Simulation summary

DFT-r2SCAN gives TaRu3 [I4/mmm, No. 139] a basal-plane ρλ of 5.947 10⁻¹⁶ Ω m² and a (ρλ)_c of 5.750 10⁻¹⁶ Ω m².

DFT-r2SCAN gives BaCuSi [P-6m2] a basal-plane ρλ of 11.99 10⁻¹⁶ Ω m² and a (ρλ)_c of 120.4 10⁻¹⁶ Ω m².